DFT results

Y4MgZn2Al in R-3m / r2SCAN meta-GGA / ratio of absorption cross-section to particle volume for a small sphere suspended in water at wavelengths of 400 to 700 nm: 15 μm²/μm³ / ratio of absorption cross-section to particle volume for a small sphere suspended in water at wavelengths of 700 to 1350 nm: 5.3 μm²/μm³
La2Ga2Te in R-3m, no. 166 / r²SCAN+rVV10 / ωp: 2.14 eV / rms band velocity at the Fermi level: 4.30 ×10⁵ m/s / electrical resistivity times electron MFP: 49.8 ×10⁻¹⁶ Ω m² / ħω_p,min: 2.05 eV / largest principal plasma frequency: 2.33 eV / resistivity–mean free path product along the best axis: 42.7 ×10⁻¹⁶ Ω m²
C10H18CdO9 in C2/c, no. 15 / r²SCAN+rVV10 / effective hole mass parallel to a: 5.7 m0 / effective hole mass parallel to b: 6.3 m0
K3NaIrO6 in R-3c, no. 167 / r2SCAN meta-GGA / energy above the convex hull: 23 meV/atom / cohesive energy of the solid: 3.82 eV per atom / theoretical density: 4.10 g/cc / formation energy per atom including spin-orbit coupling: -1.302 eV per atom
RbZnNiCl6 in C2, no. 5 / r²SCAN+U+rVV10 / ΔEf: -1.22 eV per atom
C7H12Ag3N3O6S in P-1, no. 2 / r²SCAN+rVV10 / ΔE(VB1–VB2): 0.22 eV
Nb6GaSn in Pm-3 / r2SCAN meta-GGA / ΔEf: -0.21 eV per atom
AlSeBr7 in Pc, no. 7 / r²SCAN+rVV10 / zz component of the Al electric-field-gradient tensor in its principal axis system: -0.35 ×10²¹ V/m² / asymmetry parameter η of the Al EFG tensor: 0.89 / abs(CQ) for Al: 1.23 MHz / highest-frequency Al NQR line: 0.332 MHz / zz component of the Se electric-field-gradient tensor in its principal axis system: -18.3 ×10²¹ V/m² / asymmetry parameter η of the Se EFG tensor: 0.24
TiVW2 in Immm, no. 71 / r2SCAN meta-GGA / interband ε2 at 0.5 eV: 102 / interband ε2 at 0.75 eV: 63 / interband ε2 at 1 eV: 37 / interband ε2 at 1.25 eV: 29 / interband ε2 at 1.5 eV: 25 / interband ε2 at 2 eV: 22
La5Sn3P in P63/mcm / r2SCAN meta-GGA / cell volume per atom: 32.3 A^3/atom
Ni4ZnN in C2/c / r2SCAN meta-GGA / zz component of the Zn electric-field-gradient tensor in its principal axis system: 2.50 ×10²¹ V/m² / asymmetry parameter η of the Zn EFG tensor: 0.52 / abs(CQ) for Zn: 7.39 MHz / highest-frequency Zn NQR line: 2.11 MHz / zz component of the N electric-field-gradient tensor in its principal axis system: -0.99 ×10²¹ V/m² / asymmetry parameter η of the N EFG tensor: 0.99
Mg4Rh5Ga in P4/mmm, no. 123 / r2SCAN meta-GGA / average Bader volume per Mg atom: 5.1 Å^3 / average Bader volume per Rh atom: 22.6 Å^3 / average Bader volume per Ga atom: 11.3 Å^3
HfSnTe4 in Cmc2_1, no. 36 / r²SCAN+rVV10 / Pugh's ductility index (B/G): 1.49 / longitudinal speed of sound: 2.65 km/s / shear wave velocity: 1.58 km/s / average elastic wave velocity vm: 1.74 km/s / characteristic Debye temperature Θ: 164 K / minimum phonon thermal conductivity: 0.32 W m-1 K-1
MgSnTe2 in P3m1 / r²SCAN+rVV10 / electron density-of-states effective mass: 0.99 m0 / electron effective density of states (Nc) at 300 K: 2.5e+19 cm⁻³ / E_CB2 − E_CB1: 0.70 eV / hole eff. mass: 0.66 m0 / density of states effective mass of holes: 2.6 m0 / 300 K effective density of valence-band states NV: 1e+20 cm⁻³
C9H17NO3 in P2_1, no. 4 / r²SCAN+rVV10 / energy above the convex hull: 79 meV/atom / cohesive energy of the solid: 4.46 eV per atom / theoretical density: 1.29 g/cc
BiAuOS in C2/m, no. 12 / r2SCAN meta-GGA / ΔEf: -0.69 eV per atom